According to transition-state theory on HSE06-D3(BJ)//r²SCAN+rVV10, the reaction [C4H9S]* + MoO2Cl2 → Cl* + [C4H9S]MoO2Cl at a full inhibitor layer of butanethiol (bound by BuSH + F* → C4H9S* + HF; 4.2 per nm²), less one molecule per cell, on amorphous HfO2 with 6.7 F per nm² (1.19 nm² cell, gas at 10 Pa) (remark: not checked against measurements; from a constrained structure, not a true saddle; one patch of a glass that a learned potential made; other bonds change too; the slab has a lower form; the true top may be higher; with estimated vibrations) has a log10 of the backward rate constant (s⁻¹) at 400 °C of 8.8.
At the rev-vdW-DF2//r²SCAN+rVV10 level, the reaction Mo(CO)6 → Mo(CO)5* + CO* at a full inhibitor layer of pivalic acid (bound by tBuCOOH → C5H9O2* + ½ H2; 3.9 per nm²) on bare TiN(100) surface (1.78 nm² supercell) (remark: not checked against measurements; from a constrained structure, not a true saddle; its electronic state is in doubt; the reference layer relaxed to a lower form) shows an activation barrier from the adsorbed state of 6.21 eV.
At the transition-state theory on optB88-vdW//r²SCAN+rVV10 level, the reaction HfCp2Me2 → HfC11H13* + CH3* (HfCp2Me2 = bis(cyclopentadienyl)dimethylhafnium) at a full inhibitor layer of acetic acid (bound by AcOH → C2H3O2* + ½ H2; 6.7 per nm²), less one molecule per cell, on clean Cu(111) (surface cell area 1.48 nm², p = 10 Pa) (remark: not checked against measurements; an unconfirmed saddle; the inhibitors move aside, over an unknown barrier; with estimated vibrations) shows a log10 of net reaction events per site per second at 150 °C, disregarding competing reactions of -14.7, a log10 of net reaction events per site per second at 250 °C, disregarding competing reactions of -12.3 and a log10 of net reaction events per site per second at 350 °C, disregarding competing reactions of -10.6.
According to transition-state theory on ωB97M-V//r²SCAN+rVV10, the reaction Ru(tmm)(CO)3 → Ru(tmm)(CO)2* + CO (Ru(tmm)(CO)3 = tricarbonyl(trimethylenemethane)ruthenium) on β-Si₃N₄(0001) slab with surface densities of 6.0 nm⁻² for Cl and 6.0 nm⁻² for NH (surface cell area 1.50 nm², p = 10 Pa) (remark: r2SCAN+rVV10 missed its lab check on sticking probabilities) has a log10 of net reaction events per site per second at 150 °C, disregarding competing reactions of -14.7, a log10 of net reaction events per site per second at 250 °C, disregarding competing reactions of -11.8, a log10 of net reaction events per site per second at 350 °C, disregarding competing reactions of -9.7 and a log10 of net reaction events per site per second at 450 °C, disregarding competing reactions of -8.2.
According to transition-state theory on HSE06-D3(BJ)//r²SCAN+rVV10, the reaction [C6H5O]* + Ru(tmm)(CO)3 → [C6H5O]Ru(tmm)(CO)2* + CO (Ru(tmm)(CO)3 = tricarbonyl(trimethylenemethane)ruthenium) at a full inhibitor layer of phenol (bound by phenol + OH* → C6H5O* + H2O; 4.1 per nm²) on amorphous SiO₂ surface bearing 4.1 OH groups per nm² (surface cell area 1.45 nm², p = 10 Pa) (remark: not checked against measurements; from a constrained structure, not a true saddle; one patch of a glass that a learned potential made; the final products' energy is unknown; the slab has a lower form; with estimated vibrations) has a log10 of net reaction events per site per second at 150 °C, disregarding competing reactions of -52.9, a log10 of net reaction events per site per second at 250 °C, disregarding competing reactions of -43.1 and a log10 of net reaction events per site per second at 350 °C, disregarding competing reactions of -36.4.
According to rev-vdW-DF2//r²SCAN+rVV10, HfCl4 adsorbed on a full inhibitor layer of aniline (bound by aniline → C6H6N* + H*; 1.7 per nm²), less one molecule per cell, on bare RuO₂(110) surface (1.18 nm² supercell) (remark: not checked against measurements; its electronic state is in doubt; r2SCAN+rVV10's magnetism here may be an artefact) has an adsorption energy for molecular (undissociated) adsorption, negative if favorable of -3.20 eV.
According to transition-state theory on r²SCAN+rVV10, the reaction Hf(NEtMe)4 → C12H31HfN4* + H* (by C-H scission; Hf(NEtMe)4 = tetrakis(ethylmethylamido)hafnium) on bare WC(0001), W termination (surface cell area 0.88 nm², p = 10 Pa) (remark: this method missed its lab check on sticking probabilities; a lower, reacted state exists; crowded by its periodic images) has a log10 of net reaction events per site per second at 150 °C, disregarding competing reactions of 4.1, a log10 of net reaction events per site per second at 250 °C, disregarding competing reactions of 4.1, a log10 of net reaction events per site per second at 350 °C, disregarding competing reactions of 4.0 and a log10 of net reaction events per site per second at 450 °C, disregarding competing reactions of 4.0.
According to transition-state theory on HSE06-D3(BJ)//r²SCAN+rVV10, the reaction C5H13O2Si* + H2 → C5H14O2Si + H* at a full inhibitor layer of trimethoxy(propyl)silane (bound by Si(nPr)(OMe)3 + H* → SiC5H13O2* + CH4O; 2.0 per nm²) on a-WO₃ surface (4.1 OH nm⁻²) representing the native oxide of tungsten (surface cell area 1.46 nm², p = 10 Pa) (remark: r2SCAN+rVV10 missed its lab check on layers' densities and losses; one patch of a glass that a learned potential made; the saddle covers only part of the step; with estimated vibrations) has a log10 of net reaction events per site per second at 150 °C, disregarding competing reactions of -26.4, a log10 of net reaction events per site per second at 250 °C, disregarding competing reactions of -20.9, a log10 of net reaction events per site per second at 350 °C, disregarding competing reactions of -17.1 and a log10 of net reaction events per site per second at 450 °C, disregarding competing reactions of -14.4.